First-principles data

- HfAg₂ (P6/mmm): HISS bulk modulus B 111 GPa
- Ta₂Nb₂C₃ (R3m): DFT-PBEsol bulk modulus B 285 GPa
- ordered In₀.₈Al₀.₂As (I-4m2): DFT-PBEsol bulk modulus B 58 GPa
- TaPd (P4/nmm): PET-OMAD-S (machine-learned potential) bulk modulus B 213 GPa
- LaCN₂F (Cmcm): PET-OMAD-S (machine-learned potential) bulk modulus B 89 GPa
- Pb₃SSe₂ (C2/c): PET-OMAD-S (machine-learned potential) bulk modulus B 49 GPa
- CsNa₂Sc₃Se₆ (Cm): PET-OMat-S (machine-learned potential) bulk modulus B 38 GPa
- YZn₃Sb₃ (P6₃/mmc): SevenNet-0 (machine-learned potential) bulk modulus B 47 GPa
- K₂HgBr₂Cl₂ (C2/m): DFT-PBEsol bulk modulus B 20 GPa
- Co₅SbTe₂ (I4/mmm): rVV10 bulk modulus B 55 GPa
- Cs₂TeICl₅ (I4mm): PET-MAD-S 1.6 (machine-learned potential) bulk modulus B 11 GPa
- BaAg2SnS2Se2 (C2): PET-OMat-S+D3(BJ) (machine-learned potential) bulk modulus B 38 GPa